Crystal; System; Theory; Remark; Result
initially bare Ge(100), with buckled dimers (p(2×2)), then modified (added HCl: 3.1 per nm²); recoil ejection of Cl from the surface, kick along the outward normal to the Cl atom, which has 1 Cl-Ge bond to the surface and is outermost, 1.28 nm² cell at 0 K, one trajectory after a recoil of 4.051 eV; r2SCAN molecular dynamics; -; "magnetic moment within the Cl's atomic spheres (at 13.11 fs) 0.00 μB; magnetic moment within the Cl's atomic spheres (at 26.3 fs) 0.00 μB; magnetic moment within the Cl's atomic spheres (at 41.7 fs) 0.00 μB; magnetic moment within the Cl's atomic spheres (at 61.5 fs) 0.38 μB; magnetic moment within the Cl's atomic spheres (at 87.9 fs) 0.45 μB"
clean Al(110) surface after addition of 4.4 Cl/nm²; recoil ejection of Cl from the surface, one trajectory with 4.973 eV imparted along the outward normal to the topmost atom, Cl, held to the surface by 1 Cl-Al bond, 0.90 nm² surface cell at 0 K; r2SCAN molecular dynamics; -; magnetic moment within the Cl's atomic spheres (at 116.24 fs) 0.36 μB
amorphous HfO2 with 6.7 OH per nm², then modified (OH replaced by Cl: 5.0 per nm²); recoil ejection of Cl from the surface, kick along the outward normal to the Cl atom, which has 3 Cl-Hf bonds to the surface and lies 2.01 Å below the highest atom, 1.19 nm² cell at 0 K, one trajectory after a recoil of 7.69 eV; r2SCAN molecular dynamics; "the fragment may still share charge with the slab where its flight was stopped; a learned potential made the glass"; "magnetic moment within the Cl's atomic spheres (at 75.82 fs) 0.00 μB; magnetic moment within the Cl's atomic spheres (at 90.82 fs) 0.00 μB; magnetic moment within the Cl's atomic spheres (at 105.82 fs) 0.24 μB"